DFT results

Formula; System; Functional; Shortest bond length Pd-Pd [Å]; Longest bond length Pd-Pd [Å]; Bond length Pd-N (to the adsorbate) [Å]
clean Pd(111) surface; "surface Pd atom (bonded to 9 Pd, and to N of the adsorbate; 0.2 Å above the adsorbate-free surface's top heavy atom; one of 2 alike) beside intact adsorbed Hf(NMe2)4, surface coverage 0.95 nm⁻²"; r2SCAN+rVV10; 2.75; 2.86; 2.09